According to r2SCAN meta-GGA, monoclinic Ni$_2$Sb$_3$Te (Pm, #6) has an electrons per atom (filled shells, Ni 3d) of 8.9, a band centre from the Fermi level (filled shells, Ni 3d) of -2.52 eV, an electrons per atom (filled shells, Sb 5s) of 1.8, a band centre from the Fermi level (filled shells, Sb 5s) of -9.52 eV, an electrons per atom (filled shells, Sb 5p) of 3.3 and a band centre from the Fermi level (filled shells, Sb 5p) of -3.47 eV.

According to r²SCAN+rVV10, triclinic C$_{12}$H$_{13}$N$_3$O$_2$S (P$\bar{1}$, #2) has an electrons per atom (filled shells, N 2p) of 3.8, a band centre from the valence band top (filled shells, N 2p) of -5.13 eV, an electrons per atom (filled shells, S 3p) of 1.4 and a band centre from the valence band top (filled shells, S 3p) of -7.87 eV.

At the r2SCAN meta-GGA level, Ba4Au9In13 (P-6m2) shows an electrons per atom (filled shells, Ba 5p) of 6.0, a band centre from the Fermi level (filled shells, Ba 5p) of -13.78 eV, an electrons per atom (filled shells, Au 5d) of 9.6, a band centre from the Fermi level (filled shells, Au 5d) of -4.84 eV, an electrons per atom (filled shells, In 5s) of 1.3 and a band centre from the Fermi level (filled shells, In 5s) of -5.39 eV.

At the r2SCAN meta-GGA level, tetragonal LaAuZnGe$_2$ (I$\bar{4}$m2, #119) shows an electrons per atom (filled shells, Zn 3d) of 10, a band centre from the Fermi level (filled shells, Zn 3d) of -8.19 eV, an electrons per atom (filled shells, Ge 4s) of 1.5, a band centre from the Fermi level (filled shells, Ge 4s) of -9.46 eV, an electrons per atom (filled shells, Ge 4p) of 3.2 and a band centre from the Fermi level (filled shells, Ge 4p) of -3.86 eV.

According to r²SCAN+rVV10, rhombohedral Bi$_2$SnSe$_4$ (R$\bar{3}$m, #166) has an electrons per atom (filled shells, Bi 6s) of 2.0, a band centre from the valence band top (filled shells, Bi 6s) of -10.60 eV, an electrons per atom (filled shells, Bi 6p) of 2.4, an electrons per atom (filled shells, Sn 5s) of 1.9, a band centre from the valence band top (filled shells, Sn 5s) of -5.64 eV and an electrons per atom (filled shells, Sn 5p) of 1.7.

According to r2SCAN meta-GGA, Rb2Sb2OF10 (P21/c) has an electrons per atom (filled shells, Rb 4p) of 6.0, a band centre from the valence band top (filled shells, Rb 4p) of -6.79 eV, an electrons per atom (filled shells, Sb 5s) of 0.6, a band centre from the valence band top (filled shells, Sb 5s) of -7.45 eV, an electrons per atom (filled shells, Sb 5p) of 0.9 and a band centre from the valence band top (filled shells, Sb 5p) of -4.20 eV.

According to r2SCAN meta-GGA, CaMg2Rh2 (P4/mbm) has an electrons per atom (filled shells, Rh 4d) of 9.0 and a band centre from the Fermi level (filled shells, Rh 4d) of -1.64 eV.

At the r²SCAN+rVV10 level, triclinic C$_{13}$H$_{28}$N$_2$O$_{13}$ (P1, #1) shows an electrons per atom (filled shells, C 2p) of 2.5, a band centre from the valence band top (filled shells, C 2p) of -5.51 eV, an electrons per atom (filled shells, H 1s) of 0.6, a band centre from the valence band top (filled shells, H 1s) of -5.72 eV, an electrons per atom (filled shells, O 2p) of 4.7 and a band centre from the valence band top (filled shells, O 2p) of -3.61 eV.

According to r2SCAN meta-GGA, BiZrNbO6 (P-31c) has an electrons per atom (filled shells, Bi 6s) of 1.8, a band centre from the valence band top (filled shells, Bi 6s) of -8.69 eV, an electrons per atom (filled shells, Bi 6p) of 1.1, a band centre from the valence band top (filled shells, Bi 6p) of -4.66 eV, an electrons per atom (filled shells, Zr 4d) of 1.7 and a band centre from the valence band top (filled shells, Zr 4d) of -4.12 eV.

According to r2SCAN meta-GGA, cubic Ta$_3$RuAl$_2$C (Fd$\bar{3}$m, #227) has an electrons per atom (filled shells, Ta 5d) of 3.9, a band centre from the Fermi level (filled shells, Ta 5d) of -2.93 eV, an electrons per atom (filled shells, Ru 4d) of 7.5, a band centre from the Fermi level (filled shells, Ru 4d) of -2.73 eV, an electrons per atom (filled shells, Al 3p) of 2.3 and a band centre from the Fermi level (filled shells, Al 3p) of -3.44 eV.

At the r2SCAN meta-GGA level, orthorhombic Nb$_2$V$_2$W (Cmcm, #63) shows an electrons per atom (filled shells, Nb 4d) of 4.3, a band centre from the Fermi level (filled shells, Nb 4d) of -1.99 eV, an electrons per atom (filled shells, V 3d) of 3.9, a band centre from the Fermi level (filled shells, V 3d) of -1.42 eV, an electrons per atom (filled shells, W 5d) of 5.0 and a band centre from the Fermi level (filled shells, W 5d) of -2.09 eV.

At the r2SCAN meta-GGA level, tetragonal Ba$_2$Pd$_4$In$_3$Ga (P$\bar{4}$m2, #115) shows an electrons per atom (filled shells, In 5p) of 2.1, a band centre from the Fermi level (filled shells, In 5p) of -2.36 eV, an electrons per atom (filled shells, Ga 4s) of 1.4, a band centre from the Fermi level (filled shells, Ga 4s) of -5.95 eV, an electrons per atom (filled shells, Ga 4p) of 2.1 and a band centre from the Fermi level (filled shells, Ga 4p) of -2.44 eV.

At the r²SCAN+rVV10 level, trigonal BaAg$_2$(CO$_3$)$_2$ (P$\bar{3}$, #147) shows an electrons per atom (filled shells, O 2p) of 4.9 and a band centre from the valence band top (filled shells, O 2p) of -3.65 eV.

At the r2SCAN meta-GGA level, tetragonal YCo$_2$Ga$_2$ (P4/nmm, #129) shows an electrons per atom (filled shells, Y 4d) of 2.0, a band centre from the Fermi level (filled shells, Y 4d) of -2.61 eV, an electrons per atom (filled shells, Co 3d) of 8.0, a band centre from the Fermi level (filled shells, Co 3d) of -1.55 eV, an electrons per atom (filled shells, Ga 4s) of 1.2 and a band centre from the Fermi level (filled shells, Ga 4s) of -6.84 eV.

At the r2SCAN meta-GGA level, cubic La$_6$In$_2$CO (Fm$\bar{3}$m, #225) shows an electrons per atom (filled shells, La 5d) of 1.9, a band centre from the Fermi level (filled shells, La 5d) of -1.69 eV, an electrons per atom (filled shells, La 4f) of 0.2, a band centre from the Fermi level (filled shells, La 4f) of -1.81 eV, an electrons per atom (filled shells, In 5s) of 1.2 and a band centre from the Fermi level (filled shells, In 5s) of -5.08 eV.

According to r²SCAN+U, triclinic NiFe$_5$(PO$_4$)$_6$ (P1, #1) has an electrons per atom (filled shells, Ni 3d) of 8.0, a band centre from the valence band top (filled shells, Ni 3d) of -3.46 eV, an electrons per atom (filled shells, Fe 3d) of 5.6, a band centre from the valence band top (filled shells, Fe 3d) of -6.04 eV, an electrons per atom (filled shells, P 3p) of 1.0 and a band centre from the valence band top (filled shells, P 3p) of -5.20 eV.

According to r²SCAN+rVV10, orthorhombic RbNiPu$_2$Se$_4$ (Cmcm, #63) has an electrons per atom (filled shells, Rb 4p) of 6.0, a band centre from the Fermi level (filled shells, Rb 4p) of -11.47 eV, an electrons per atom (filled shells, Ni 3d) of 8.8, a band centre from the Fermi level (filled shells, Ni 3d) of -1.87 eV, an electrons per atom (filled shells, Pu 6d) of 2.1 and an electrons per atom (filled shells, Pu 5f) of 5.4.

According to r2SCAN meta-GGA, La2AlSn (P21/m) has an electrons per atom (filled shells, Sn 5s) of 1.3, a band centre from the Fermi level (filled shells, Sn 5s) of -7.36 eV, an electrons per atom (filled shells, Sn 5p) of 2.9 and a band centre from the Fermi level (filled shells, Sn 5p) of -2.02 eV.

At the r2SCAN meta-GGA level, orthorhombic AgAuAl (Cmcm, #63) shows an electrons per atom (filled shells, Ag 4d) of 9.8, a band centre from the Fermi level (filled shells, Ag 4d) of -5.30 eV, an electrons per atom (filled shells, Au 5d) of 9.6, a band centre from the Fermi level (filled shells, Au 5d) of -5.60 eV, an electrons per atom (filled shells, Al 3p) of 2.5 and a band centre from the Fermi level (filled shells, Al 3p) of -4.59 eV.

At the r2SCAN meta-GGA level, monoclinic Ti$_3$Fe$_2$Pd$_2$As$_4$ (Pm, #6) shows an electrons per atom (filled shells, As 4s) of 1.6, a band centre from the Fermi level (filled shells, As 4s) of -12.06 eV, an electrons per atom (filled shells, As 4p) of 3.9 and a band centre from the Fermi level (filled shells, As 4p) of -4.15 eV.

According to r²SCAN+rVV10, K3Mn2USe6 (potassium manganese uranium selenide) (C2/m, no. 12) has an electrons per atom (filled shells, K 3p) of 6.0, a band centre from the valence band top (filled shells, K 3p) of -14.17 eV, an electrons per atom (filled shells, Mn 3d) of 5.3, a band centre from the valence band top (filled shells, Mn 3d) of -3.13 eV, an electrons per atom (filled shells, U 6d) of 2.6 and an electrons per atom (filled shells, U 5f) of 2.8.

According to r2SCAN meta-GGA, tetragonal Rh$_2$IrGa$_3$ (P4/mmm, #123) has an electrons per atom (filled shells, Rh 4d) of 8.4, a band centre from the Fermi level (filled shells, Rh 4d) of -3.32 eV, an electrons per atom (filled shells, Ir 5d) of 8.1, a band centre from the Fermi level (filled shells, Ir 5d) of -3.68 eV, an electrons per atom (filled shells, Ga 4s) of 1.0 and a band centre from the Fermi level (filled shells, Ga 4s) of -8.49 eV.

At the r2SCAN meta-GGA level, monoclinic SrSc$_4$Si$_5$O$_{17}$ (P2$_1$/m, #11) shows an electrons per atom (filled shells, Sc 3d) of 1.1, a band centre from the valence band top (filled shells, Sc 3d) of -2.74 eV, an electrons per atom (filled shells, Si 3p) of 0.9, a band centre from the valence band top (filled shells, Si 3p) of -4.07 eV, an electrons per atom (filled shells, O 2p) of 5.1 and a band centre from the valence band top (filled shells, O 2p) of -2.38 eV.

According to r2SCAN meta-GGA, orthorhombic Gd$_3$Os (Pnma, #62) has an electrons per atom (filled shells, Gd 5d) of 2.1, a band centre from the Fermi level (filled shells, Gd 5d) of -1.74 eV, an electrons per atom (filled shells, Gd 4f) of 7.0, a band centre from the Fermi level (filled shells, Gd 4f) of -5.21 eV, an electrons per atom (filled shells, Os 5d) of 7.2 and a band centre from the Fermi level (filled shells, Os 5d) of -2.07 eV.